Simulation summary

Ba10N5ClF4 (R-3m) was studied in r2SCAN, where its calculated E$_{g}$^dir equals 1.19 eV.
GdKFr$_{2}$Br$_{6}$ (Fm$\bar{3}$m) was studied in HSE06, where its calculated E$_{g}$^dir equals 5.37 eV and its calculated band gap including spin-orbit coupling equals 5.14 eV.
Gd$_{5}$O$_{10}$Se$_{2}$Cl$_{3}$ (C2/m) was studied in HSE06, where its calculated E$_{g}$^dir equals 5.41 eV.
YCrGeO5 (Pbam) was studied in HSE06, where its calculated E$_{g}$^dir equals 4.84 eV.
Cl7 K1 Rb2 Sn2 (C2/m) was studied in r²SCAN+rVV10, where its calculated E$_{g}$^dir equals 3.02 eV and its calculated band gap including spin-orbit coupling equals 2.86 eV.
manganese disulfide (C2/m) was studied in r²SCAN+rVV10, where its calculated E$_{g}$^dir equals 0.61 eV.
Within HSE06, Cu$_{5}$Bi$_{2}$B$_{4}$O$_{14}$ (P$\bar{1}$) is found to have a calculated E$_{g}$^dir of 3.69 eV and a calculated band gap including spin-orbit coupling of 3.58 eV.
Mo$_{2}$KBr$_{11}$ (P$\bar{1}$) was studied in r²SCAN+U+rVV10, where its calculated E$_{g}$^dir equals 0.19 eV.
Within r2SCAN, F3 K1 Rb2 (Immm) is found to have a calculated E$_{g}$^dir of 6.49 eV.
K$_{2}$MgMo$_{2}$O$_{8}$·2H$_{2}$O (P$\bar{1}$) was studied in HSE06, where its calculated E$_{g}$^dir equals 5.95 eV and its calculated band gap including spin-orbit coupling equals 5.91 eV.
Within HSE06, FeSeO$_{4}$F (P$\bar{1}$) is found to have a calculated E$_{g}$^dir of 4.01 eV.
Within HSE06, CaNaAs (F$\bar{4}$3m) is found to have a calculated E$_{g}$^dir of 2.42 eV and a calculated band gap including spin-orbit coupling of 2.32 eV.
cupric fluoride (Cmmm) was studied in r²SCAN+U, where its calculated E$_{g}$^dir equals 2.86 eV.
TlSb4F13 (I-4) was studied in HSE06, where its calculated E$_{g}$^dir equals 6.30 eV, its calculated band gap including spin-orbit coupling equals 5.95 eV and its calculated smallest same-k valence-to-conduction gap with SOC equals 6.22 eV.
Within r²SCAN+U+rVV10, Tl2MnCl2F2 (I4/mmm) is found to have a calculated E$_{g}$^dir of 3.61 eV and a calculated band gap including spin-orbit coupling of 3.33 eV.
ZnLa$_{2}$O$_{4}$ (C2/m) was studied in HSE06, where its calculated E$_{g}$^dir equals 4.67 eV and its calculated band gap including spin-orbit coupling equals 4.63 eV.
Within HSE06, AcCrO4 (I41/amd) is found to have a calculated E$_{g}$^dir of 2.29 eV and a calculated band gap including spin-orbit coupling of 2.29 eV.
Within HSE06, Rb2PbO2 (P-1) is found to have a calculated E$_{g}$^dir of 2.70 eV, a calculated band gap including spin-orbit coupling of 2.69 eV and a calculated smallest same-k valence-to-conduction gap with SOC of 2.69 eV.
Within HSE06, ScPbCsI$_{6}$ (P312) is found to have a calculated E$_{g}$^dir of 3.47 eV, a calculated band gap including spin-orbit coupling of 2.95 eV and a calculated smallest same-k valence-to-conduction gap with SOC of 2.95 eV.
C12H20N4O2 (P-1) was studied in r²SCAN+rVV10, where its calculated E$_{g}$^dir equals 4.34 eV.
Within HSE06, Ba$_{2}$TlKF$_{8}$ (P2/m) is found to have a calculated E$_{g}$^dir of 4.75 eV, a calculated band gap including spin-orbit coupling of 4.75 eV and a calculated smallest same-k valence-to-conduction gap with SOC of 4.77 eV.
Ho$_{2}$PrCs$_{3}$S$_{6}$ (C2/m) was studied in HSE06 (remark: 4f levels left out), where its calculated E$_{g}$^dir equals 3.31 eV.
RuSrSbO$_{6}$ (P312) was studied in HSE06, where its calculated E$_{g}$^dir equals 2.68 eV.
Within HSE06, SmPoCl (P4/nmm) (remark: 4f levels left out) is found to have a calculated E$_{g}$^dir of 0.77 eV.